rhombohedral ordered InAs0.5Sb0.5 (space group R3m) | PBEsol | lattice constant a: 4.463 Å | lattice constant c: 43.70 Å